| Formula | Theory | Remark | Result |
|---|---|---|---|
| dimolybdenum nitride (001) deposited on hexagonal molybdenum ditelluride (0001) | r²SCAN+rVV10 | - | closest atomic contact across the interface 2.81 angstrom; interface dipole potential -0.422 eV |
| cobalt disilicide (111) deposited on cubic zinc sulfide (111)A, coincidence cell 2 | r²SCAN+rVV10 | this method failed a lab check: work of separation | separation work 1.11 J/m^2 |